Computed values

Cu2ZnGeSe2S2 (#31) | r2SCAN meta-GGA | optical dielectric constant calculated with r2SCAN 8.73
Mg2Zn9GeF24 (#12) | r2SCAN meta-GGA | optical dielectric constant calculated with r2SCAN 2.45
SrCa2B12O21 (#31) | r2SCAN meta-GGA | optical dielectric constant calculated with r2SCAN 3.03
BeSiB2P4 (#82) | r2SCAN meta-GGA | optical dielectric constant calculated with r2SCAN 9.27
(SF6)(F2) (#148) | r2SCAN meta-GGA | optical dielectric constant calculated with r2SCAN 1.80
orthorhombic perovskite lanthanum gallate | r2SCAN meta-GGA | optical dielectric constant calculated with r2SCAN 4.63
Ca2MgTe3 (#194) | r2SCAN meta-GGA | optical dielectric constant calculated with r2SCAN 6.37
ScInAl2O6 (#146) | r2SCAN meta-GGA | optical dielectric constant calculated with r2SCAN 3.87
yttrium(III) telluride (#166) | r2SCAN meta-GGA | optical dielectric constant calculated with r2SCAN 7.98
KMgAs (P4/nmm) | r2SCAN meta-GGA | optical dielectric constant calculated with r2SCAN 5.85
Pb2BeSi2O7 (P42/mnm) | r2SCAN meta-GGA | optical dielectric constant calculated with r2SCAN 3.88
AgScInO3(OH) (#11) | r2SCAN meta-GGA | optical dielectric constant calculated with r2SCAN 4.40
NaAg3Hg2Ge2S8 (#81) | r2SCAN meta-GGA | optical dielectric constant calculated with r2SCAN 6.69
chalcopyrite-ordered In0.5Ga0.5As | r2SCAN meta-GGA | optical dielectric constant calculated with r2SCAN 12.57
Li2TbYTe4 (P2/m) | r2SCAN meta-GGA | optical dielectric constant calculated with r2SCAN 7.97
SrNb3F9 (#2) | r2SCAN meta-GGA | optical dielectric constant calculated with r2SCAN 3.04
RaHfSe3 (#62) | r2SCAN meta-GGA | optical dielectric constant calculated with r2SCAN 8.38
Lu7GeNb7WO32 (#3) | r2SCAN meta-GGA | optical dielectric constant calculated with r2SCAN 4.91
InSbS4 (P2/m) | r2SCAN meta-GGA | optical dielectric constant calculated with r2SCAN 7.68
LiAlSi2C3 (#194) | r2SCAN meta-GGA | optical dielectric constant calculated with r2SCAN 6.64
Ba10(O2)(PO4)6 (#2) | r2SCAN meta-GGA | optical dielectric constant calculated with r2SCAN 2.89
Zr8ON10 (#166) | r2SCAN meta-GGA | optical dielectric constant calculated with r2SCAN 9.10
Si5C5H2 (P-3m1) | r2SCAN meta-GGA | optical dielectric constant calculated with r2SCAN 5.42
Ca11Al14O32 (C2) | r2SCAN meta-GGA | optical dielectric constant calculated with r2SCAN 2.55